DFT results

r²SCAN gives NiAu$_{6}$Zn$_{2}$ [C2/m, no. 12] a Drude plasma energy ħΩ_p of 6.33 eV, an rms Fermi velocity ⟨v_F²⟩^(1/2) of 9.16 ×10⁵ m/s, a product of electrical resistivity ρ and carrier mean free path λ of 11.7 ×10⁻¹⁶ Ω m², a smallest intraband plasma frequency of 4.69 eV, a Drude plasma energy (maximum over directions) of 7.25 eV and a ρ × λ (best axis) of 8.93 ×10⁻¹⁶ Ω m².

r²SCAN gives PdInGa [Pnma, no. 62] a Drude plasma energy ħΩ_p of 5.49 eV, an rms Fermi velocity ⟨v_F²⟩^(1/2) of 7.95 ×10⁵ m/s, a product of electrical resistivity ρ and carrier mean free path λ of 13.9 ×10⁻¹⁶ Ω m², a smallest intraband plasma frequency of 4.41 eV, a Drude plasma energy (maximum over directions) of 6.18 eV and a ρ × λ (best axis) of 11.4 ×10⁻¹⁶ Ω m².